Computed values

formula & space group & case & method & remark & result \\
\hline
Ca$_4$Mg$_3$H$_{14}$ & #189 & - & r²SCAN & signs depend on the cell's orientation & r11 Pockels coefficient 0.58 pm/V \\
Ti2Ni-type Mg$_2$Pd & - & - & r²SCAN & - & plasma energy ħω_p 4.4 eV; v$_F$,rms 0.60 ×10⁶ m/s; total DOS at the Fermi level (both spins) 0.37 per eV per atom; electron–phonon coupling constant λ 0.27; electron-phonon coupling parameter for transport 0.28; phonon energy at which the cumulative transport electron-phonon coupling reaches half its total 13 meV \\
YSc(AsO$_4$)$_2$ & #119 & - & r²SCAN & - & vib. free energy (50 K) 75 meV/atom; vib. free energy (100 K) 73 meV/atom; vib. free energy (200 K) 65 meV/atom; vib. free energy (298 K) 50 meV/atom; vib. free energy (600 K) -32 meV/atom; vib. free energy (1000 K) -194 meV/atom \\
MnZr$_2$TaO$_8$ & #12 & - & r2SCAN+U & - & r.m.s. amplitude of vibration of tantalum parallel to the a axis at 298 K 0.064 Å; rms displacement of Ta along the b axis at 298 K 0.059 Å; rms displacement of Ta along c at 298 K 0.064 Å; r.m.s. amplitude of vibration of oxygen parallel to the a axis at 298 K 0.082 Å; rms displacement of O along the b axis at 298 K 0.082 Å; rms displacement of O along c at 298 K 0.075 Å \\
ZnCr$_2$VO$_6$ & #1 & - & HSE06 & - & ε$_{inf}$ 5.35; index of refraction (n) 2.31; Δn 0.110; R (below E$_g$) 0.157; electronic polarizability α$_e$ 14.0 Å³ per formula unit \\
CuRu$_2$(P$_2$O$_7$)$_2$ & #2 & - & r²SCAN & - & average on-site force constant of Cu 111 N/m; average on-site force constant of Ru 523 N/m; average on-site force constant of P 922 N/m; average on-site force constant of O 361 N/m \\
Cs$_2$SnI$_6$ & #225 & p-type carriers & HSE06 + spin-orbit coupling & - & maximum S²σ/τ at 300 K 8.9 ×10¹⁰ W/(m K² s); maximum S²σ/τ at 600 K 23 ×10¹⁰ W/(m K² s); maximum S²σ/τ at 900 K 33 ×10¹⁰ W/(m K² s) \\
Ag2CdGeS4 & Pna21 & holes & r2SCAN + spin-orbit coupling & The undoped crystal's own electrons and holes change the coefficient by 10 μV/K or more up to 10¹⁸ per cm³ at 900 K, and the second set's often at heavier doping and lower temperature too. Those values hang on the gap, and on giving electrons and holes the same relaxation time. r2SCAN usually makes a gap too narrow. HSE06 gives these bands a gap of 2.00 eV & S (900 K, doping 1e+18 cm⁻³) 751 μV/K; S (900 K, doping 1e+19 cm⁻³) 563 μV/K; S (900 K, doping 1e+20 cm⁻³) 366 μV/K; S (900 K, doping 1e+21 cm⁻³) 177 μV/K \\
norsethite BaMg(CO$_3$)$_2$ & #166 & p-type carriers & HSE06 + spin-orbit coupling & - & S (600 K, doping 1e+18 cm⁻³) 688 μV/K; S (600 K, doping 1e+19 cm⁻³) 490 μV/K; S (600 K, doping 1e+20 cm⁻³) 295 μV/K; S (600 K, doping 1e+21 cm⁻³) 120 μV/K \\
BaGa(BO$_3$)F$_2$ & #176 & - & r²SCAN & - & rms displacement of Ba along c at 298 K 0.089 Å; rms thermal displacement of Ba atoms normal to the c axis at 298 K 0.091 Å; rms displacement of Ga along c at 298 K 0.087 Å; rms thermal displacement of Ga atoms normal to the c axis at 298 K 0.071 Å; rms displacement of B along c at 298 K 0.095 Å; rms thermal displacement of B atoms normal to the c axis at 298 K 0.071 Å \\
ordered Hg$_{0.2}$Cd$_{0.8}$Se & #160 & - & r2SCAN+rVV10 & - & dω/dP of the highest-frequency phonon 4.8 cm-1/GPa; γ$_i$ of the highest-frequency mode 1.30; minimum mode Grüneisen parameter for frequencies at or above 50 cm-1 0.7; modulus of volume elasticity 54 GPa \\
Gd$_3$Al$_5$O$_{12}$ garnet & - & - & HSE06 & - & ε$_{inf}$ 3.39; index of refraction (n) 1.84; Δn 0.000; R (below E$_g$) 0.088; electronic polarizability α$_e$ 23.5 Å³ per formula unit \\
Ba2NdNbO6 & C2/m & - & r²SCAN & - & average on-site force constant of Ba 88 N/m; average on-site force constant of Nd 231 N/m; average on-site force constant of Nb 402 N/m; average on-site force constant of O 148 N/m \\
Ca2TiMoO6 & P-1 & - & r2SCAN+U and HSE06 & - & total (electronic + ionic) dielectric constant 70.7 \\
KTaB$_2$O$_6$ & #31 & - & r²SCAN & - & V/N 13.5 A^3/atom \\
C$_2$H$_{14}$Mn$_2$N$_2$O$_{10}$P$_2$ & #1 & - & r2SCAN+U+rVV10 and HSE06 & signs depend on the cell's orientation & piezoelectric coefficient d$_{21}$ 0.6 pC/N; piezoelectric coefficient d$_{22}$ -2.1 pC/N; piezoelectric coefficient d$_{23}$ 1.0 pC/N; piezoelectric coefficient d$_{24}$ 2.9 pC/N; piezoelectric coefficient d$_{25}$ 1.4 pC/N; piezoelectric coefficient d$_{26}$ -7.0 pC/N \\
Ti$_2$FePtSb$_2$ & #122 & - & r2SCAN + spin-orbit coupling & The undoped crystal's own electrons and holes change the coefficient by 10 μV/K or more up to 10¹⁹ per cm³ at 900 K, and the second set's often at heavier doping and lower temperature too. Those values hang on the gap, and on giving electrons and holes the same relaxation time. HSE06 gives these bands a gap of 1.55 eV & 600 K conductivity-to-relaxation-time ratio (undoped) 0.00070 ×10¹⁸ per Ω m s; 900 K conductivity-to-relaxation-time ratio (undoped) 0.033 ×10¹⁸ per Ω m s \\
CrV$_2$MoO$_6$ & #146 & temperature: 600 K & r2SCAN+U & - & third-order force as a percentage of the second-order force for classical thermal displacements 21; percentage contribution of four-phonon processes to the scattering of heat-carrying phonons 4; coherences' conductivity κ$_C$ as a percentage of total lattice thermal conductivity 5 \\
HfRuIrAl & #216 & - & HSE06 + spin-orbit coupling & - & intrinsic S at 300 K 154 μV/K; intrinsic S at 600 K 51 μV/K; intrinsic S at 900 K 27 μV/K \\
BaSrMgAsP & Cmc21 & - & r2SCAN+rVV10 & - & r.m.s. amplitude of vibration of phosphorus parallel to the a axis at 298 K 0.085 Å; rms displacement of P along the b axis at 298 K 0.098 Å; rms displacement of P along c at 298 K 0.117 Å \\
SrLaAgTe2S & Cmcm & holes & HSE06 + spin-orbit coupling & - & S (600 K, doping 1e+18 cm⁻³) 540 μV/K; S (600 K, doping 1e+19 cm⁻³) 346 μV/K; S (600 K, doping 1e+20 cm⁻³) 177 μV/K; S (600 K, doping 1e+21 cm⁻³) 62 μV/K \\
half-Heusler ZrCoSb & F-43m & - & r²SCAN & - & ε$_{inf}$ 17.0; phonon contribution to the static permittivity 9.27; index of refraction (n) 4.13; Δn 0.000; R (below E$_g$) 0.372; electronic polarizability α$_e$ 11.2 Å³ per formula unit \\
Zn$_2$InSbO$_6$ & #146 & - & r²SCAN & signs depend on the cell's orientation & piezoelectric modulus e$_{11}$ -0.32 C m⁻²; piezoelectric modulus e$_{14}$ -0.05 C m⁻²; piezoelectric modulus e$_{15}$ -0.36 C m⁻²; piezoelectric modulus e$_{22}$ 0.02 C m⁻²; piezoelectric modulus e$_{31}$ -0.89 C m⁻²; piezoelectric modulus e$_{33}$ -0.56 C m⁻² \\
NaMnF$_4$ & #14 & - & r2SCAN+U & - & average vibrational frequency of the sodium atoms 197 cm^-1; average vibrational frequency of the manganese atoms 301 cm^-1; average vibrational frequency of the fluorine atoms 290 cm^-1 \\